Computed values

We ran r2SCAN with HSE06 band edges on a Zr2Ag contact on AlGaN2(10-10) (remark: this method failed its lab check) and found that its electron barrier is 1.16 eV and its hole barrier is 3.02 eV.

We ran r2SCAN with HSE06 band edges on a ScRh contact on c-BN(110) (remark: this method failed its lab check) and found that its electron barrier is 2.84 eV and its hole barrier is 2.94 eV.

When P-3m1 PtSe2(0001) on F-43m BAs(110) is calculated with r2SCAN+rVV10 with HSE06 band edges (remark: this method failed a lab check: a barrier's change between two metals on one substrate), the electron barrier is 1.33 eV and the hole barrier is 0.42 eV.

When Fm-3m LaS(100) on Pm-3m SrZrO3(100) is calculated with r2SCAN+rVV10 with HSE06 band edges (remark: this method failed a lab check: a barrier's change between two metals on one substrate), the electron barrier is 0.20 eV and the hole barrier is 4.64 eV.

We ran r2SCAN+rVV10 with HSE06 band edges on P63/mmc Zr(10-10) on I222 Ag2BaSnS4(010) (remark: this method failed a lab check: a barrier's change between two metals on one substrate) and found that its electron barrier is 0.46 eV and its hole barrier is 0.86 eV.

We ran r2SCAN+rVV10 with HSE06 band edges on Pm-3m TmIn3(110) on Fm-3m K2Pt(110) (remark: this method failed a lab check: a barrier's change between two metals on one substrate; 4f levels left out) and found that its electron barrier is 0.17 eV and its hole barrier is 1.66 eV.

We ran r2SCAN with HSE06 band edges on a Na contact on 3C-SiC(001) (remark: this method failed its lab check) and found that its electron barrier is 0.82 eV and its hole barrier is 1.40 eV.

When an AuAl2 contact on GaN(000-1) is calculated with r2SCAN with HSE06 band edges (remark: this method failed its lab check), the electron barrier is 0.77 eV and the hole barrier is 2.38 eV.

When a Pd2Ga contact on ZnO(10-10) is calculated with r2SCAN with HSE06 band edges (remark: this method failed its lab check), the electron barrier is 0.06 eV and the hole barrier is 2.44 eV.

When Pnma NiGe(101) on I41/amd TiO2(101) is calculated with r2SCAN+rVV10 with HSE06 band edges (remark: this method failed a lab check: a barrier's change between two metals on one substrate), the electron barrier is 0.23 eV and the hole barrier is 3.36 eV.

We ran r2SCAN with hybrid band edges on amorphous Hf0.9Mg0.1O1.9 on Ge (remark: a learned potential made the glass; this method failed its lab check) and found that its electron barrier is 2.635 eV and its hole barrier is 2.74 eV.

When TiNi on SiGe(001) is calculated with r2SCAN with HSE06 band edges (remark: this method failed its lab check), the electron barrier is 0.49 eV and the hole barrier is 0.55 eV.

We ran r2SCAN+rVV10 with HSE06 band edges on Pm-3m PrCd(100) on I-42m Cu2HgGeS4(001) (remark: this method failed a lab check: a barrier's change between two metals on one substrate; 4f levels left out) and found that its electron barrier is 0.50 eV and its hole barrier is 0.59 eV.

We ran r2SCAN+rVV10 with HSE06 band edges on P63/mmc Ru(0001) on Amm2 BaTiO3(010) (remark: this method failed a lab check: a barrier's change between two metals on one substrate) and found that its electron barrier is 0.19 eV and its hole barrier is 3.33 eV.

When P63/mmc Nb2GaC(0001) on P-3m1 SrMg2As2(10-11) is calculated with r2SCAN+rVV10 with HSE06 band edges (remark: this method failed a lab check: a barrier's change between two metals on one substrate), the electron barrier is 0.26 eV and the hole barrier is 1.60 eV.

We ran r2SCAN with HSE06 band edges on Ti2Ga on 6H-SiC(000-1) (remark: this method failed its lab check) and found that its electron barrier is 0.39 eV and its hole barrier is 2.52 eV.